Simulation summary

Within LAK on r2SCAN geometries, a hydroxyl's H at interstitial H (charge -1; with two electrons trapped on metals) in non-crystalline In–Ga–Zn oxide with [In]:[Ga]:[Zn] = 1:4:1 (remark: such values missed their lab check, which had only other elements; a learned potential made the glass; some sites may ionize in a larger cell; some sites aren't minima in HSE06; most sites include a lasting rearrangement of the glass; most sites are probably less stable than at charge +1) is found to have an unsigned quadrupolar coupling C_Q of the ²H nucleus, average of 34 sites of 0.235 MHz, a lower end of the range of ²H C_Q magnitudes at 34 sites of 0.083 MHz, a maximum magnitude of the ²H quadrupolar coupling constant C_Q over 34 sites of 0.314 MHz, a SD (1σ) of abs(C_Q) for ²H over 34 sites of 0.055 MHz, a ²H quadrupole coupling constant magnitude C_Q averaged over the 7 sites where the parent O is coordinated by 2 Ga of 0.219 MHz and a mean magnitude of the ²H quadrupolar coupling constant C_Q over the 7 sites whose O is bonded to 1 In and 1 Ga of 0.250 MHz. A hydroxyl's H at interstitial H (charge +1) in amorphous InGaZnO4 was studied in r2SCAN meta-GGA (remark: such values missed their lab check, which had only other elements; a learned potential made the glass; some sites aren't minima in HSE06; some sites include a lasting rearrangement of the glass), where its unsigned quadrupolar coupling C_Q of the ²H nucleus, average of 66 sites equals 0.240 MHz, its lower end of the range of ²H C_Q magnitudes at 66 sites equals 0.117 MHz, its maximum magnitude of the ²H quadrupolar coupling constant C_Q over 66 sites equals 0.311 MHz and its SD (1σ) of abs(C_Q) for ²H over 66 sites equals 0.040 MHz. Within LAK on r2SCAN geometries, a hydroxyl's H at interstitial H (charge -1; with two electrons trapped on metals) in a-In-Zn-O (cation ratio In:Zn = 1:5) (remark: such values missed their lab check, which had only other elements; a learned potential made the glass; most sites may ionize in a larger cell; some sites include a lasting rearrangement of the glass; most sites are probably less stable than at charge +1) is found to have an unsigned quadrupolar coupling C_Q of the ²H nucleus, average of 24 sites of 0.218 MHz, a lower end of the range of ²H C_Q magnitudes at 24 sites of 0.140 MHz, a maximum magnitude of the ²H quadrupolar coupling constant C_Q over 24 sites of 0.301 MHz, a SD (1σ) of abs(C_Q) for ²H over 24 sites of 0.048 MHz, a mean magnitude of the ²H quadrupolar coupling constant C_Q over the 8 sites whose O is bonded to 1 In and 2 Zn of 0.207 MHz and a ²H quadrupole coupling constant magnitude C_Q averaged over the 3 sites where the parent O is coordinated by 2 Zn of 0.215 MHz. An H on metal at an O vacancy holding two H (charge +2) in amorphous In-Ga-Zn oxide (In:Ga:Zn = 4:1:1) was studied in HSE06 on r2SCAN geometries (remark: such values missed their lab check, which had only other elements; a learned potential made the glass; some sites aren't minima in HSE06; some sites include a lasting rearrangement of the glass), where its unsigned quadrupolar coupling C_Q of the ²H nucleus, average of 7 sites equals 0.030 MHz, its lower end of the range of ²H C_Q magnitudes at 7 sites equals 0.018 MHz, its maximum magnitude of the ²H quadrupolar coupling constant C_Q over 7 sites equals 0.051 MHz, its SD (1σ) of abs(C_Q) for ²H over 7 sites equals 0.011 MHz, its magnitude of the ²H quadrupole coupling constant C_Q (e²qQ/h), mean of 3 sites bonded to 2 In equals 0.035 MHz and its magnitude of the ²H quadrupole coupling constant C_Q (e²qQ/h), mean of 3 sites bonded to 3 In equals 0.030 MHz. Within HSE06 on r2SCAN geometries, an H on metal at interstitial H (charge -1) in a-In-Ga-O (cation ratio In:Ga = 2:1) (remark: such values missed their lab check, which had only other elements; a learned potential made the glass; some sites aren't minima in HSE06; some sites include a lasting rearrangement of the glass; most sites probably have a lower form) is found to have an unsigned quadrupolar coupling C_Q of the ²H nucleus, average of 32 sites of 0.060 MHz, a lower end of the range of ²H C_Q magnitudes at 32 sites of 0.036 MHz, a maximum magnitude of the ²H quadrupolar coupling constant C_Q over 32 sites of 0.096 MHz, a SD (1σ) of abs(C_Q) for ²H over 32 sites of 0.016 MHz, a magnitude of the ²H quadrupole coupling constant C_Q (e²qQ/h), mean of 3 sites bonded to 1 Ga of 0.079 MHz and a magnitude of the ²H quadrupole coupling constant C_Q (e²qQ/h), mean of 4 sites bonded to 1 In of 0.055 MHz. An H on metal at an O vacancy holding one H (charge -1; with two electrons trapped on metals) in amorphous In-Zn oxide (In:Zn = 1:2) was studied in r2SCAN meta-GGA (remark: such values missed their lab check, which had only other elements; a learned potential made the glass; most sites may ionize in a larger cell; some sites include a lasting rearrangement of the glass; most sites are probably less stable than at charge +1), where its magnitude of the ²H quadrupole coupling constant C_Q (e²qQ/h), mean of 10 sites bonded to 2 Zn equals 0.057 MHz. An H on metal at an O vacancy holding two H (charge 0) in non-crystalline In–Ga–Zn oxide with [In]:[Ga]:[Zn] = 3:1:2 was studied in HSE06 on r2SCAN geometries (remark: such values missed their lab check, which had only other elements; a learned potential made the glass; some sites include a lasting rearrangement of the glass), where its unsigned quadrupolar coupling C_Q of the ²H nucleus, average of 16 sites equals 0.059 MHz, its lower end of the range of ²H C_Q magnitudes at 16 sites equals 0.025 MHz, its maximum magnitude of the ²H quadrupolar coupling constant C_Q over 16 sites equals 0.091 MHz, its SD (1σ) of abs(C_Q) for ²H over 16 sites equals 0.017 MHz, its magnitude of the ²H quadrupole coupling constant C_Q (e²qQ/h), mean of 6 sites bonded to 2 In equals 0.056 MHz and its site-averaged ²H quadrupolar coupling magnitude abs(C_Q) over 3 sites bonded to 1 In and 1 Zn equals 0.070 MHz. Within r2SCAN meta-GGA, an H on metal at an O vacancy holding two H (charge 0) in non-crystalline In–Ga–Zn oxide with [In]:[Ga]:[Zn] = 1:1:2 (remark: such values missed their lab check, which had only other elements; a learned potential made the glass; some sites include a lasting rearrangement of the glass) is found to have an unsigned quadrupolar coupling C_Q of the ²H nucleus, average of 16 sites of 0.065 MHz, a lower end of the range of ²H C_Q magnitudes at 16 sites of 0.051 MHz, a maximum magnitude of the ²H quadrupolar coupling constant C_Q over 16 sites of 0.087 MHz and a SD (1σ) of abs(C_Q) for ²H over 16 sites of 0.010 MHz. Within HSE06 on r2SCAN geometries, an H on metal at an O vacancy holding two H (charge +2) in amorphous Ga2O3 (remark: such values missed their lab check, which had only other elements; a learned potential made the glass) is found to have an unsigned quadrupolar coupling C_Q of the ²H nucleus, average of 8 sites of 0.075 MHz, a lower end of the range of ²H C_Q magnitudes at 8 sites of 0.059 MHz, a maximum magnitude of the ²H quadrupolar coupling constant C_Q over 8 sites of 0.100 MHz and a SD (1σ) of abs(C_Q) for ²H over 8 sites of 0.015 MHz. An H on metal at an O vacancy holding one H (charge -1; with two electrons trapped on metals) in a-Ga-Zn-O (cation ratio Ga:Zn = 1:2) was studied in HSE06 on r2SCAN geometries (remark: such values missed their lab check, which had only other elements; a learned potential made the glass; some sites may ionize in a larger cell; some sites include a lasting rearrangement of the glass; most sites are probably less stable than at charge +1), where its unsigned quadrupolar coupling C_Q of the ²H nucleus, average of 23 sites equals 0.069 MHz, its lower end of the range of ²H C_Q magnitudes at 23 sites equals 0.030 MHz, its maximum magnitude of the ²H quadrupolar coupling constant C_Q over 23 sites equals 0.092 MHz, its SD (1σ) of abs(C_Q) for ²H over 23 sites equals 0.014 MHz, its magnitude of the ²H quadrupole coupling constant C_Q (e²qQ/h), mean of 5 sites bonded to 1 Ga equals 0.077 MHz and its site-averaged ²H quadrupolar coupling magnitude abs(C_Q) over 5 sites bonded to 1 Ga and 1 Zn equals 0.080 MHz. Within HSE06 on r2SCAN geometries, a hydroxyl's H at interstitial H (charge -1; with two electrons trapped on metals) in non-crystalline In–Ga–Zn oxide with [In]:[Ga]:[Zn] = 5:1:6 (remark: such values missed their lab check, which had only other elements; a learned potential made the glass; most sites may ionize in a larger cell; some sites aren't minima in HSE06; most sites include a lasting rearrangement of the glass; most sites are probably less stable than at charge +1) is found to have a mean magnitude of the ²H quadrupolar coupling constant C_Q over the 8 sites whose O is bonded to 1 In and 1 Zn of 0.249 MHz and a mean magnitude of the ²H quadrupolar coupling constant C_Q over the 7 sites whose O is bonded to 1 In and 2 Zn of 0.251 MHz. An H on metal at an O vacancy holding one H (charge +1) in non-crystalline In–Ga–Zn oxide with [In]:[Ga]:[Zn] = 1:2:1 was studied in HSE06 on r2SCAN geometries (remark: such values missed their lab check, which had only other elements; a learned potential made the glass; some sites include a lasting rearrangement of the glass), where its site-averaged ²H quadrupolar coupling magnitude abs(C_Q) over 7 sites bonded to 1 In and 1 Ga equals 0.075 MHz and its site-averaged ²H quadrupolar coupling magnitude abs(C_Q) over 3 sites bonded to 1 In and 1 Zn equals 0.055 MHz. Within HSE06 on r2SCAN geometries, a hydroxyl's H at interstitial H (charge -1; with two electrons trapped on metals) in a-In-Zn-O (cation ratio In:Zn = 5:1) (remark: such values missed their lab check, which had only other elements; a learned potential made the glass; most sites may ionize in a larger cell; some sites aren't minima in HSE06; most sites include a lasting rearrangement of the glass; most sites are probably less stable than at charge +1) is found to have a mean magnitude of the ²H quadrupolar coupling constant C_Q over the 4 sites whose O is bonded to 1 In and 1 Zn of 0.232 MHz. Within r2SCAN meta-GGA, an H on metal at an O vacancy holding one H (charge -1; with two electrons trapped on metals) in non-crystalline In–Ga–Zn oxide with [In]:[Ga]:[Zn] = 1:1:4 (remark: such values missed their lab check, which had only other elements; a learned potential made the glass; most sites may ionize in a larger cell; some sites include a lasting rearrangement of the glass; most sites are probably less stable than at charge +1) is found to have a magnitude of the ²H quadrupole coupling constant C_Q (e²qQ/h), mean of 9 sites bonded to 2 Zn of 0.063 MHz and a magnitude of the ²H quadrupole coupling constant C_Q (e²qQ/h), mean of 3 sites bonded to 3 Zn of 0.046 MHz.